Computed values

## delafossite CuInO₂ (R3̄m), point defect Re_In, 1 in 7
r2SCAN+rVV10 results
remark: doubtful: the moment doesn't fit the electron count, so bands are partly filled on this k-mesh
net spin moment of the cell: 2.912 μB
largest spin moment on one atom: 1.737 μB

## Sn₂HfSiO₆ (R3), point defect V_Hf[0], 40-atom cell
TASK results
remark: doubtful: the moment doesn't fit the electron count, so bands are partly filled on this k-mesh
net spin moment of the cell: 2.444 μB
largest spin moment on one atom: 0.232 μB

## Cu₆SnWSe₈ (F4̄3m), point defect Mn_Cu, 1 in 24
BEEF-vdW results
net spin moment of the cell: 4 μB
largest spin moment on one atom: 3.721 μB

## NpSi₃ (P4/mmm), point defect Sr_Np, 1 in 8
DFT-r2SCAN results
remark: doubtful
net spin moment of the cell: 3.224 μB

## GeS₂ (P4₂/nmc), point defect Bi_Ge, 1 in 8
r2SCAN+D3(BJ) results
net spin moment of the cell: 1 μB
largest spin moment on one atom: 0.191 μB

## monoclinic InVO₄ (C2/m), point defect Au_In (site 1 of 2), 1 in 4
DFT-r2SCAN results
net spin moment of the cell: 2 μB
largest spin moment on one atom: 0.908 μB

## CdZn₂S₃ (R3m), point defect Ga_Zn (site 1 of 2), 1 in 8
DFT-HSE06 results
remark: doubtful
net spin moment of the cell: 0.250 μB
largest spin moment on one atom: 0.077 μB

## ZnSiO₃ ilmenite, point defect Na_Zn, 1 in 8
DFT (LDA) results
remark: doubtful: the moment doesn't fit the electron count, so bands are partly filled on this k-mesh
net spin moment of the cell: 0.873 μB
largest spin moment on one atom: 0.059 μB

## LiYB₄H₁₆ (P4̄2m), point defect V_H[0] (site 1 of 3), 44-atom cell
HLE16 results
net spin moment of the cell: 0.999 μB
largest spin moment on one atom: 0.382 μB

## Mg3Nb6O11 (P-3m1), Mo substituting for Mg (4-fold site), 1 in 6
DFT-PBEsol results
remark: doubtful: the moment doesn't fit the electron count, so bands are partly filled on this k-mesh
net spin moment of the cell: 2.48 μB
largest spin moment on one atom: 1.135 μB

## beta-NaFeO2-type MgSiN₂, point defect Se_N (site 2 of 2), 12.5% Se
DFT-PBEsol results
net spin moment of the cell: 0.980 μB
largest spin moment on one atom: 0.073 μB

## RaPdO₂ (Cmcm), point defect P_O, 1 in 16
DFT-r2SCAN results
net spin moment of the cell: 1 μB
largest spin moment on one atom: 0.360 μB

## AcCN₂F (P2₁/m), point defect Sb_C, 1 in 6
SCAN+rVV10 results
net spin moment of the cell: 1 μB
largest spin moment on one atom: 0.281 μB

## NaMn₃O₆ (C2/m), point defect S_O (site 1 of 2), 1 in 18
DFT-PBEsol results
net spin moment of the cell: 24 μB
largest spin moment on one atom: 2.351 μB

## ordered Rb₀.₅Na₂.₅As (Immm), point defect V_Na[0] (2-fold site), 32-atom cell
DFT-PBEsol results
remark: doubtful: the moment doesn't fit the electron count, so bands are partly filled on this k-mesh
net spin moment of the cell: 0.859 μB
largest spin moment on one atom: 0.090 μB

## gamma-WO₃, point defect Lu_W (site 2 of 2), 1 in 8
DFT-PBEsol results
net spin moment of the cell: 3 μB
largest spin moment on one atom: 0.400 μB

## ordered Hf₀.₅Zr₀.₅O₂ (I4₁md), point defect Sc_Hf, 1 in 4
DD-r2SCANH results
net spin moment of the cell: 1 μB

## Ta₂VO₆ (P4₂/mnm), point defect Nb_V, 1 in 4
GAM results
remark: not the ground state
net spin moment of the cell: 8.009 μB
largest spin moment on one atom: 2.467 μB

## ordered InP₀.₅Sb₀.₅ (P3m1), point defect In_P[0] (site 2 of 3), 36-atom cell
BEEF-vdW results
remark: doubtful: the moment doesn't fit the electron count, so bands are partly filled on this k-mesh
net spin moment of the cell: 1.106 μB
largest spin moment on one atom: 0.123 μB

## Ba₃NiN₂O (P4/mmm), point defect As_O, 1 in 4
r2SCAN+rVV10 results
net spin moment of the cell: 7 μB
largest spin moment on one atom: 0.989 μB

## Cs2PbCl2At2 (I4/mmm), neutral Pb vacancy, 35-atom cell
r2SCAN+rVV10 results
remark: doubtful: the moment doesn't fit the electron count, so bands are partly filled on this k-mesh
net spin moment of the cell: 1.5 μB
largest spin moment on one atom: 0.095 μB

## CuSeO₄ (Pnma), point defect N_O (1-fold site), 1 in 32
DFT-HSE06 results
net spin moment of the cell: 9 μB
largest spin moment on one atom: 0.827 μB

## L12 Fe₃Ge, point defect Co_Ge, 1 in 8
r2SCAN+rVV10 results
remark: doubtful
net spin moment of the cell: 63.12 μB

## NaO (P6₃/mmc), point defect V_Na[0] (site 2 of 2), 32-atom cell
MS-B86bl results
net spin moment of the cell: 1 μB
largest spin moment on one atom: 0.139 μB